First-principles data

single Cu atom adsorbed on the Ta(110) surface at a biaxial tensile strain of 1.5% by transition-state theory on RPBE with r²SCAN+rVV10's prefactor (remark: not checked against measurements) -> per-path rate constant for hopping in the lowest-barrier direction at 25 °C 1.3e+07 s⁻¹, per-path rate constant for hopping in the lowest-barrier direction at 100 °C 1.3e+08 s⁻¹, per-path rate constant for hopping in the lowest-barrier direction at 250 °C 1.7e+09 s⁻¹, per-path rate constant for hopping in the lowest-barrier direction at 400 °C 7.3e+09 s⁻¹
gas-phase reaction V(NtBu)Me3 → V(NtBu)Me2 + Me by ωB97M(2)//PBE0-D3(BJ) -> bond-breaking enthalpy at 298 K 270.7 kJ mol⁻¹
La$_{4}$Sb$_{3}$ in I$\bar{4}$3d, no. 220, r²SCAN geometry by PBEsol (remark: without dispersion, so weakly bound layers or chains may lie too far apart) -> product of bulk resistivity and electron mean free path, ρ₀λ, for constant mean free path 26.1 ×10⁻¹⁶ Ω m²
gas-phase dissociative ionization e⁻ + GeH2(py) → GeH2⁺ (as loosely held pieces) + pyridine + 2 e⁻, py: pyridine by r²SCAN-D4//ωB97X-D3(BJ) (remark: not checked against measurements) -> thermochemical reaction threshold ΔE(0 K) 10.08 eV
bare tungsten(110), reaction C7H5O* + H2O → benzaldehyde + OH* at a full inhibitor layer of benzaldehyde (bound by benzaldehyde → C7H5O* + ½ H2; 2.0 per nm²), surface cell area 1.48 nm², p = 10 Pa by transition-state theory on r²SCAN+rVV10 (remark: this method missed its lab check on layers' densities and losses; includes a rearrangement of the surface; the loss may only thin the layer) -> log₁₀ of the net reaction rate per surface site (s⁻¹) at 150 °C, side reactions ignored -37.6, log₁₀ of the net reaction rate per surface site (s⁻¹) at 250 °C, side reactions ignored -26.4, log₁₀ of the net reaction rate per surface site (s⁻¹) at 350 °C, side reactions ignored -19.3, log₁₀ of the net reaction rate per surface site (s⁻¹) at 450 °C, side reactions ignored -15.3
reactant complex of the gas-phase abstraction Al(CH3CH(CH3)O)(CH3)2 + CH3 → Al(CH3C(CH3)O)(CH3)2 + CH4, spin-1/2 state by PW6B95-D3(BJ)//ωB97X-D3(BJ) (remark: not checked against measurements) -> enthalpy relative to the separated reactants at 298 K -28.1 kJ mol⁻¹
Mo in Im$\bar{3}$m, no. 229, Nb diffusion via vacancies, on the Mo sublattice, in a pair with one Mo vacancy by PBEsol on r²SCAN geometries (remark: the same calculation in r2SCAN missed its lab check on differences between solutes) -> intrinsic diffusion activation energy (equilibrium vacancies) 4.25 eV, activation energy of diffusion at a fixed vacancy concentration 1.27 eV
amorphous In-Ga-Zn oxide (In:Ga:Zn = 10:1:1), O atom (of a hydroxyl; neighbours In at 2.20 Å (which has 5 O), In at 2.22 Å (6 O), In at 2.25 Å (5 O); H at 0.971 Å; 0.97 Å from the defect) at interstitial H (charge -1; as a hydroxyl; nearest metals In at 2.4 Å, In at 2.5 Å, In at 2.5 Å, In at 2.6 Å and In at 3.1 Å) by r2SCAN (remark: not checked against measurements; a learned potential made the glass; it may ionize in a larger cell; metals trap two of the electrons, and in HSE06 such forms are almost never as stable as charge +1; includes a lasting rearrangement of the glass; without the cell's charged background, about 0.2 eV higher per unit of positive charge; with the core hole its sign may differ) -> initial-state O 1s binding energy relative to the average for oxygen in the defect-free film 1.48 eV, O 1s BE shift (initial state only, same atom, defective minus pristine) 1.74 eV
InEt3 adsorbed on α-cristobalite SiO2(101) with 4.9 single silanols per nm², undissociated, 0.61 molecules/nm² by RPBE-D3//r²SCAN+rVV10 (remark: the same calculation in r2SCAN+rVV10 missed its lab check) -> adsorbate binding energy E$_{b}$ (more negative = stronger binding) -0.80 eV
gaseous Si(vinyl), name: vinylsilicon by ωB97M-V without VV10//ωB97X-D3(BJ) (remark: not checked against measurements) -> isotropic static electronic polarizability 9.91 Å³
gaseous MoHF2, name: difluorohydridomolybdenum by ωB97M-V//ωB97X-D3(BJ) (remark: the doublet is spin-contaminated, so the true gap may differ much) -> doublet–quartet electronic energy gap (E$_{D}$ − E$_{Q}$) 0.43 eV
gas-phase reaction HfCpCl3 → HfCpCl2 + Cl by PBE0-D3(BJ) -> reactant Hf-Cl distance to the leaving group 2.337 angstrom, Wiberg-Mayer bond order to the leaving group (total) 1.01, relaxed bond force constant k$_{relaxed}$ for the bond that dissociates 229 N/m, net Bader charge on the leaving group in the reactant -0.64 e, ΔE$_{elec}$ for dissociation into unrelaxed fragments 526 kJ mol⁻¹
amorphous Si3N4 with 4.3 NH2 and 4.3 NH per nm², reaction [C5H7O2]* + Hf(MeCp)2Me2 → Me* + [C5H7O2]Hf(MeCp)2Me (Hf(MeCp)2Me2 = dimethylbis(methylcyclopentadienyl)hafnium) at a full inhibitor layer of acetylacetone (enol) (bound by Hacac + NH2* → C5H7O2* + NH3; 3.4 per nm²), 1.16 nm² cell, gas at 10 Pa by transition-state theory on HSE06-D3(BJ)//r²SCAN+rVV10 (remark: not checked against measurements; from a constrained structure, not a true saddle; its edge-sharing tetrahedra may be unusually reactive; one patch of a glass that a learned potential made; the slab has a lower form; with estimated vibrations) -> Arrhenius activation energy for reaction from the adsorbed state (250 °C) 4.41 eV, log10 of the forward rate constant from the adsorbed state (s⁻¹) at 250 °C -31.2, log10 of the reactive sticking probability at 250 °C -43.0
Al-terminated θ-CuAl$_{2}$(001) surface with one Al atom at 2.3 Å depth replaced by P by r²SCAN+rVV10 on rescaled rev-vdW-DF2 geometries (remark: the same calculation in rev-vdW-DF2 missed its lab check on pure metals) -> formation energy of substitutional P at the Al site relative to PH$_{3}$(g) − 3/2 H$_{2}$(g) and Al(s) 0.63 eV, segregation energy E$_{seg}$ with respect to the same type of site at a depth of 4.7 Å (negative if this site is favoured) 0.07 eV
(2×1)-reconstructed Si(100) surface with each dimer atom capped by one H, Cl atom (in Cl2Si; bonded to Si; one of 2 alike) of reacted SiCl2 (inserted into a surface Si-Si bond), coverage = 0.85/nm2 by HSE06 ΔSCF on r²SCAN+rVV10 geometries (remark: its lab check passed, but had no case like this; other products may be lower) -> Cl 2p3/2 core ionization energy (relative to the vacuum level of the surface with no adsorbate, calibrated using one experimental peak) 203.89 eV
the reaction CH3CH(CH3)NCH* → CH3CH(CH3)N* + CH* on Al/Ni-terminated NiAl(110) by harmonic transition-state theory on optB88-vdW//rev-vdW-DF2 (remark: the same calculation in rev-vdW-DF2 missed its lab check on barriers) -> log10 of the forward rate constant in s⁻¹ at 200 °C 2.4, log10 of the forward rate constant in s⁻¹ at 300 °C 4.2, log10 of the forward rate constant in s⁻¹ at 400 °C 5.5, log10 of the reverse rate coefficient in s⁻¹ per surface site at 300 °C, for unit coverages of the reacting species 1.1
the reaction CH3CH* → CH3C* + H* on Si-terminated CoSi2(111) by rev-vdW-DF2 -> r(C···H) of the scissile bond in the transition structure 1.59 angstrom, rigid-slab imaginary frequency at the first-order saddle point, given as a positive number 745 1/cm, q$_{ads}$(TS), net Bader charge -0.92 e, zero-point energy correction to the forward activation energy -0.17 eV
a-HfSiO$_{4}$, reaction Si-O + H2 → Si-H + H-O of one molecule with one Si-O bond, one reaction site chosen for a low transition state: 1.59 Å bond, attacked Si 4-fold coordinated by O, leaving O linked to 1 Si and 1 Hf at 103° from the bond by r²SCAN+rVV10 (remark: a learned potential made the glass; the attacked bond doesn't fully break) -> ZPE correction to the TS energy (relative to the gas-phase molecule and the empty glass) 0.11 eV
clean (110)-oriented RuAl surface, surface Al atom (bonded to 6 Ru and 4 Al, and to O of the adsorbate; level with the adsorbate-free surface's top heavy atom) beside intact adsorbed acetylacetone (enol), coverage = 1.00/nm2 by r²SCAN ΔSCF on r²SCAN+rVV10 geometries (remark: its lab check passed, but had no case like this; its calibration, in a metal, may not carry over) -> Al 2p3/2 binding energy (referenced to the Fermi level, calibrated to one measured line) 72.27 eV
manganese at the Σ13 (320) symmetric tilt boundary about the [001] axis in fcc copper, Cu-site substitution, solute areal density 4.34 nm⁻² by r2SCAN -> shortest Mn-Cu contact 2.68 angstrom, Mn solute Bader net charge 0.78 e, segregation-induced normal expansion of the grain boundary, relative to the undecorated boundary 0.13 angstrom, magnetic moment of the Mn impurity 4.13 μ_B
cyclo[CH(SiI)CHCHCHCH]* → Cp(ads) + SiI* on the Si-terminated (110) surface of Mo$_{3}$Si by r²SCAN+rVV10//rev-vdW-DF2 (remark: not checked against measurements) -> reaction energy for separately adsorbed reactants and products 0.07 eV
gaseous NiF3, name: nickel trifluoride by ωB97M-V//ωB97X-D3(BJ) (remark: not checked against measurements; a ground state's spin is unsure) -> adiabatic ionisation potential (AIP) 13.60 eV
ZnO (P63mc) at a doping level of 1.2×10²¹ cm⁻³ (2.78% substitution of O by I), regularly spaced neutral dopants, constrained to the pristine r2SCAN cell, no SO coupling by r2SCAN (remark: not checked against measurements) -> ratio of doped to pristine band group velocity at the Fermi level, with supercell folding corrected for 1.01, Fermi-surface spectral weight of the unfolded band 93 %, fraction of the band's weight on iodine at the Fermi surface 1.6 %, Fermi-surface band character from the original atom on the dopant site, before substitution 1.6 %
4H-SiC in P6$_{3}$mc, no. 186, interstitial O complexed with interstitial O (O$_{i}$–O$_{i}$), 4H polytype, charge -2, Cs symmetry, atom: the defect's O nearest to C, with 1 C and 2 Si as neighbours by r2SCAN -> largest wavenumber from the one-atom partial Hessian (rest of the lattice frozen) 979 1/cm, middle principal Einstein frequency of the atom with the rest of the lattice held fixed 652 1/cm, Einstein wavenumber along the softest principal axis (all other atoms fixed) 229 1/cm